DFT results

[r2SCAN meta-GGA] L12 VCo3, Bi_V center, 1 of 8 replaced: density of states N(E) averaged over approximately E_F ± 0.4 eV = 0.869 states/eV per atom
[r2SCAN meta-GGA] Al3 La2 Si1 Zn4 [P-4m2, no. 115], neutral v_Si center, 40-atom supercell, elemental reference states: formation energy = 1.03 eV